First-principles data

We ran rev-vdW-DF2 on an ordered monolayer of the alcohol C18H38O (R-OH → RO* + ½ H2, R = octadecyl) on adsorbate-free Al(111) surface (packing density 4.84 molecules/nm², 1 per supercell) (remark: this kind of calculation missed its lab check) and found that its monolayer thickness (top atom of the uncoated surface to top atom of the molecules, excluding H) is 20.6 Å. When an O atom (bonded to 2 In and 2 Zn; 3.47 Å from the defect) at an O vacancy holding one H (charge -1; as H on metal; the missing O was bonded to 2 In and 2 Zn; nearest metals Zn at 1.7 Å, Zn at 2.0 Å, In at 2.3 Å, In at 2.4 Å and Ga at 3.5 Å) in non-crystalline In–Ga–Zn oxide with [In]:[Ga]:[Zn] = 5:1:3 is calculated with HSE06 on r²SCAN geometries (remark: such values missed their lab check; a learned potential made the glass; it may ionize in a larger cell; metals trap two of the electrons, and in HSE06 such forms are almost never as stable as charge +1), the ¹⁷O QCC (C_Q) is -2.55 MHz. When substitutional Ti on the Ge site at the 30° Shockley partial dislocation in Ge (#227) (Burgers vector 1/6⟨112⟩, line along ⟨110⟩, glide plane (111), core structure: glide set, with its core atoms paired along the line, one defect per 16.1 Å of line) is calculated with HSE06 on r²SCAN geometries (remark: the same calculation in r2SCAN missed its lab check in Si; an electronic state is unsure), the segregation energy to the dislocation with EF at VBM + 0.11 eV, sign chosen so that positive means attraction is 0.88 eV and the segregation energy to the dislocation with EF at VBM + 0.61 eV, sign chosen so that positive means attraction is 0.65 eV. We ran r²SCAN ΔSCF on HSE06 geometries on a Ga atom (bonded to 3 N at 1.90 Å; 2.1 Å from the defect's centre; 0.9 Å into the GaN from the interface at the Ga face (0001) of GaN) at an N vacancy with added H (charge +2; 1.4 Å into the GaN from the interface at the Ga face (0001) of GaN) in a stack of pseudomorphic Al0.25Ga0.75N layer on a GaN(0001) substrate (remark: atoms' shifts narrowly missed their lab check; one small model of the interface; the alloy is an ordered stand-in; the passivant doesn't stay bonded at the defect) and found that its Ga 2p binding energy shift with respect to the same atom without the defect is 1.31 eV. We ran RPBE ΔSCF on r²SCAN+rVV10 geometries on a C atom (in CH3; bonded to 3 H, and to 2 Rh of the surface) of the adsorbed product of the step OMe* → O* + CH3* (earlier: OMe is adsorbed alone) on bare Rh(111) (coverage 1.01 per nm²) (remark: the product may have lower forms) and found that its C 1s binding energy (referenced to the Fermi level, calibrated to one measured line) is 283.53 eV. When an N atom (bonded to 1 Ta at 2.11 Å and 5 Ti at 2.12 to 2.18 Å; in the electrode's outer plane) in a stack of TiN(001)/a-Ta2O5/TiN(001) MIM structure is calculated with r²SCAN (remark: one small model of the interface), the ground-state atoms-in-molecules (AIM) charge on N is -1.85 e. When a surface Ru atom (bonded to H and 9 Ru, and to Al of the adsorbate; level with the adsorbate-free surface's top heavy atom; one of 3 alike) beside intact adsorbed AlH3(NMe3) on bare Ru(0001) slab (adsorbate coverage of 0.99 per nm²) is calculated with RPBE ΔSCF on r²SCAN+rVV10 geometries (remark: its lab check passed, but had no case like this), the Ru 3d5/2 binding energy (referenced to the Fermi level, calibrated to one measured line) is 279.75 eV and the Ru 3d5/2 CLS relative to the substrate component is -0.24 eV. When a Zn atom (bonded to 3 O and 1 H; to 4 O without the defect; 1.76 Å from the defect) at an O vacancy holding two H (charge 0; as two H on metals; the missing O was bonded to 1 Ga and 3 Zn; nearest metals Zn at 2.0 Å, Ga at 2.2 Å, Zn at 2.3 Å, Zn at 2.3 Å and Ga at 3.3 Å) in amorphous Ga-Zn oxide (Ga:Zn = 1:2) is calculated with r²SCAN (remark: not checked against measurements; a learned potential made the glass; with the core hole its sign may differ), the Zn 1s binding energy shift in the initial-state approximation, relative to the Zn mean in the pristine film is 0.72 eV and the initial-state chemical shift of the Zn 1s XPS binding energy from the same atom's defect-free value is 0.42 eV. When the reaction AsH3(g) + Cl* → AsH2* + HCl(g) (exchange with a surface group; the molecule's H atom bonds to the surface group's Cl atom, and the rest of the molecule stays on the surface) at a surface In atom on otherwise clean (110)-oriented InSb surface (co-adsorbed H on an adjacent Sb, slab supercell with 1.80 nm² surface area per side) is calculated with r²SCAN+rVV10 (remark: not checked against measurements; a higher saddle may lie on the way; the barrier may be largely the molecule's release from another site), the activation energy from the adsorbed state is 1.90 eV, the apparent activation energy (TS relative to the separated reactants) is 1.22 eV and the reverse barrier height with respect to the products in their adsorbed state is 0.89 eV. We ran RPBE//rev-vdW-DF2 on the bond-breaking step Al(CH3)2Cl* → Al(CH3)Cl* + CH3* on Al/Ni-terminated NiAl(110) with a pre-adsorbed iPr-dad layer of 1.2 nm⁻² (1.64 nm² cell, iPr-dad: 1,4-diisopropyl-1,4-diazabutadiene) (remark: the reactant is unbound in this method, so this means little) and found that its barrier height from the adsorbed reactant to the transition state is 0.47 eV. When a Mg–Hf defect pair (Mg_Si–Hf_Si) in beta-Si3N4 (#176) (total magnetic moment 0 μB for q = 0 and 1 μB for q = -1) is calculated with DD-r²SCAN, the (0/−1) thermodynamic transition level above the valence band edge is 1.11 eV and the (0/−1) thermodynamic transition level below the conduction band edge is 5.84 eV. When H loss from adsorbed N2H4 to give NH2NH* and H* on Mo(321) after preadsorption of 2.4 C5H5 per nm² (slab cell with a surface area of 1.67 nm²) is calculated with r²SCAN+rVV10//rev-vdW-DF2 (remark: the same calculation in rev-vdW-DF2 missed its lab check on clean surfaces' barriers; the layer has a lower arrangement that the search missed; any barrier to entering the layer is left out), the apparent activation energy relative to the gas-phase reactant is -1.25 eV. We ran r²SCAN on HSE06 geometries on a S–Be defect pair (S_C–Be_Si) in 4H-SiC (4H polytype, charge +1, spin 1/2, on the hexagonal site of Si and the quasi-cubic site of C, about C1 symmetry, nucleus: C with 3 Si at 1.87 Å and 1 Be at 2.08 Å, with the most spin) and found that its Voronoi spin population of the atom is 0.390 electrons. We ran rev-vdW-DF2 on an ordered monolayer of the alcohol C8H18O (R-OH → RO* + H*, R = octyl, H* on a surface anion) on uncoated wurtzite-phase ZnO (10-10) (packing density 3.98 molecules/nm², 2 per supercell) (remark: protons moved, so the layer isn't quite the equation's product) and found that its gauche defect count of the molecular tails is 0 per cell, its mean number of adsorbate–substrate bonds is 1 per molecule and its mean bonding distance between oxygen in the molecule and zinc in the surface is 1.98 Å. When the reaction Na-O + HF → Na-F + H-O of one molecule with one Na-O bond in Na2Si2O5 glass (at one 2.24 Å bond picked as typical, with the attacked Na bonded to 5 O, and the leaving O to 1 Si and 4 Na at angles of 96°, 99°, 101° and 170° to the bond) is calculated with PBE0-D3(BJ) on r²SCAN+rVV10 geometries (remark: the same calculation in r2SCAN+rVV10 missed its lab check on reaction energies; a learned potential made the glass; other bonds change too; the search is unsure in glasses with a metal; the molecule falls apart with no barrier; the attacked bond doesn't fully break), the reaction energy relative to the gas-phase molecule and the pristine glass (negative = exothermic) is -0.70 eV. When an O atom (bonded to 4 In; 2.64 Å from the defect) at an O vacancy (charge 0; the missing O was bonded to 2 In, 1 Ga and 1 Zn; nearest metals Ga at 1.4 Å, In at 2.0 Å, In at 2.2 Å, Zn at 2.6 Å and Ga at 3.2 Å) in amorphous In-Ga-Zn oxide (In:Ga:Zn = 3:1:1) is calculated with r²SCAN (remark: such values missed their lab check; a learned potential made the glass; it may ionize in a larger cell), the ¹⁷O QCC (C_Q) is -2.06 MHz and the quadrupole asymmetry parameter η is 0.57. When the band of the C-C stretch of CH bonded to two C and Ru (mixed with the C-C stretch of CH2 bonded to two C; bend of CH bonded to two C and Ru; the higher in wavenumber of 2 such; 2 modes per cell) at the reacting site after the step Ru(EtCp)2 → C14H17Ru* + H* (Ru(EtCp)2 dissociates at a C-H bond of an ethyl's CH3) on bare iridium (111) substrate (1.0 nm² per periodic cell) is calculated with GGA-PBEsol (remark: the product may have lower forms), the mean internuclear distance r of the bonds taking part in the stretch is 1.432 Å. We ran HSE06 ΔSCF on r²SCAN+rVV10 geometries on a surface Si atom (bonded to O and 2 C, and to C of the adsorbate; 1.3 Å below the adsorbate-free surface's top heavy atom) beside reacted NiCp2 (turned into C11H13Ni (with CH3 from the slab, on Si)) on silylated SiO2 (α-cristobalite, (101) face) with 2.4 –OSi(CH₃)₃ and 2.4 residual OH per nm² (adsorbate coverage of 0.61 per nm²) (remark: its lab check passed, but had no case like this; one of several forms of this termination; other products may be lower) and found that its EB(Si 2p3/2) (adsorbate-free surface E_vac = 0, calibrated to one experimental line) is 105.38 eV and its Si 2p3/2 CLS relative to the substrate component is -2.49 eV. When amorphous In-Ga-Zn oxide (In:Ga:Zn = 1:1:4) (defect-free) is calculated with HSE06 ΔSCF on r²SCAN geometries (remark: such values missed their lab check; a learned potential made the glass), the shift in the mean O 1s − Ga 2p binding-energy difference vs. crystalline β-Ga2O3, averaged over 6 quenched samples is -0.24 eV, the ΔΔE_B(O 1s − Ga 2p), site mean, relative to crystalline β-Ga2O3, minimum of 6 quenched samples is -0.45 eV, the highest value over 6 quenched samples of the change in the mean O 1s less Ga 2p binding-energy difference relative to crystalline β-Ga2O3 is -0.14 eV, the sample-to-sample variation (1σ) of the shift in the average O 1s minus Ga 2p binding-energy separation for 6 quenched samples is 0.12 eV, the change in the average core-level binding-energy difference O 1s minus In 3d from crystalline In2O3, average of 6 quenched samples is 0.09 eV and the Δ(mean ΔBE O 1s − In 3d) vs crystalline In2O3, lowest among 6 quenched samples is 0.01 eV. We ran DD-r²SCAN on a Mg–Al defect pair (Mg_Ga–Al_Ga) in β-Ga2O3 (#12) (ground-state configuration in each charge state) (remark: the supercell may bias an open shell's anisotropy; not checked against measurements) and found that its slope of the defect formation energy versus biaxial strain in the (001) plane (tensile positive) for charge state 0 is -15 meV/% and its strain derivative of the defect formation energy under uniaxial tension along [100], charge state 0 is -2 meV/%. When C-doped CaTiO3 perovskite (1 C replacing Ti per 8 f.u.) (stress-free, space group P1, pseudocubic axes a ≤ b ≤ c) is calculated with LDA (remark: not checked against measurements; includes local shifts around the defects), the polar displacement parallel to a averaged over titanium sites is 0.030 Å, the average polar shift of Ti in the b direction is 0.030 Å and the site-averaged Ti polar displacement δc is 0.058 Å. We ran HSE on a Sn–Mg defect pair (Sn_Hf–Mg_Hf) in m-HfO2 (charge -1, spin 1/2, about C1 symmetry, nucleus: O with 1 Hf at 2.17 Å, 1 Mg at 2.17 Å and 1 Sn at 2.21 Å, with the most spin) (remark: this charge is never the stable one) and found that its ¹⁷O hyperfine coupling (Axx + Ayy + Azz)/3 is -44.1 MHz, its ¹⁷O anisotropic hfi parameter (A∥ − a)/2 is -128 MHz, its ¹⁷O quadrupole coupling constant is -14.7 MHz, its η is 0.07, its Voronoi spin population of the atom is 0.875 electrons and its integrated s spin density inside the atomic PAW sphere is 0.012 electrons. When a H–Si defect pair (H_i–Si_Ge) in rutile GeO2 (#136) (Cs geometry, charge q = +1) is calculated with r²SCAN, the bond length r(H–O) in the defect centre is 0.987 Å, the d(H···O) from the defect H to the closest acceptor it faces is 1.943 Å, the mean Si–O distance (defect Si to 3 O neighbours) is 1.749 Å and the total magnetic moment (spin contribution) is 0 Bohr magnetons. When gaseous NMe (name: methylnitrogen) is calculated with binary-encounter-Bethe (BEB) theory on G0W0 levels//ωB97X-D3(BJ) (remark: this method missed its lab check), the peak electron-impact TICS is 4.81 Å². We ran ωB97M-V/C-PCM//B3LYP-D4 with no outer waters on the complexation equilibrium [Au(NO3)(H2O)3]²⁺ + NO3⁻ ⇌ [Au(NO3)2(H2O)2]⁺ + H2O in water (ligand, in any protonation state: nitrate) (remark: the same calculation in ωB97M-V/SMD missed its lab check) and found that its log K for binding at 25 °C is 17.6. When a N–Al defect pair (N_O–Al_In) in bixbyite In2O3 (#206) (charge +2, spin 1/2, on the In site with 6 O at a mean 2.19 Å, about C1 symmetry, nucleus: O with 1 N at 1.37 Å and 2 In at 2.28 to 2.36 Å, 1.37 Å from the atom with the most spin) is calculated with r²SCAN on HSE06 geometries (remark: in a test radical the isotropic part was over 25% off the all-electron value), the ¹⁷O hyperfine coupling (Axx + Ayy + Azz)/3 is -36.4 MHz and the ¹⁷O anisotropic hfi parameter (A∥ − a)/2 is -36.1 MHz. We ran GGA-PBEsol on (Li, P)-codoped w-AlN with Li on 12.5% and P on 12.5% of cation sites (zero stress, one Al36Li6P6N48 SQS supercell, coherent switching path through the planar layered-hexagonal structure) (remark: not checked against measurements) and found that its energy barrier for polarization reversal is 118.0 meV per formula unit, its energy offset of the reversed-polarization state from the starting state, without dopant migration is -50.7 meV per formula unit and its spontaneous polarization Ps (half the switched charge along c) is 129.6 μC/cm². When an intermediate in the gas-phase ligand-exchange reaction TaHBr4 + BH3 → TaH2Br3 + BH2Br (S = 0, new bonds formed and old bonds not yet broken) is calculated with r²SCAN-D4//ωB97X-D3(BJ) (remark: not checked against measurements), the H_rel (298 K, separated reactants as zero) is -76.3 kJ/mol. When Nb at the Ti position (Nb_Ti) in TiC (#225) is calculated with PBEsol on r²SCAN geometries (remark: not checked against measurements), the heat of solution of niobium (references: bulk Nb and bulk Ti) is 0.22 eV. When the etch step CH3F(g) → CH3 (on 1 As) + F (on 1 Ga) (CH3F breaking its C-F bond) on uncovered In0.5Ga0.5As (110) crystal face (A_cell = 1.46 nm²) is calculated with RPBE//r²SCAN+rVV10 (remark: not checked against measurements; the alloy is an ordered stand-in), the activation energy from the adsorbed state is 0.91 eV, the E(TS) − E(separated reactants) is 0.91 eV and the backward activation energy Ea,b is 1.83 eV. We ran HSE06 on r²SCAN geometries on an O atom (bonded to 3 Ga; 3.09 Å from the defect) at an O vacancy with two H 4.0 and 5.8 Å away (charge +2; as one H on metal and a hydroxyl; the missing O was bonded to 3 Ga; the metals nearest to the vacant site are Ga at 2.1 Å, Ga at 2.2 Å, Ga at 2.6 Å, Ga at 2.8 Å and Ga at 3.0 Å) in amorphous In-Ga oxide (In:Ga = 1:5) (remark: such values missed their lab check; a learned potential made the glass; includes a lasting rearrangement of the glass) and found that its ¹⁷O QCC (C_Q) is 5.32 MHz. We ran RPBE//r²SCAN+rVV10 on the reaction Pd* + Cl* + H2(g) → PdH* + HCl(g) at a top Pd atom (originally bonded to 4 Cl) on (110)-oriented α-PdCl2 (1.55 nm² slab cell) (remark: not checked against measurements) and found that its reaction energy of ligand uptake is 0.26 eV.